First-principles data

formula & symmetry & functional & result \\
\hline
BaSrCuAs$_{2}$ & No. 36 & GGA-PBEsol & Θ$_{D}$ (elastic) 224.6 K \\
Y$_{3}$In$_{2}$Al & No. 123 & rMS-RPBEl & average DOS within approximately ±0.2 eV of the Fermi level 0.529 states/eV per atom \\
TaWNb & No. 38 & HSE & average DOS within approximately ±0.2 eV of the Fermi level 0.815 states/eV per atom \\
YBO2S & Cmc21 & SevenNet-l3i5 (machine-learned potential) & Θ$_{D}$ (elastic) 323.5 K \\